According to r²SCAN+rVV10, the etch step (*O)2SiF2 + HCOOH(g) → (*O)SiF2(OCHO) + *OH (HCOOH breaking the Si-O back bond; once the site has reacted with 1 HF) on α-cristobalite SiO2(101) at a single-silanol coverage of 4.9 groups/nm² (1.63 nm² supercell) (remark: charges from the smooth valence density) has a sum of the Bader charges of the atoms from the gas phase (products adsorbed) of -0.10 e.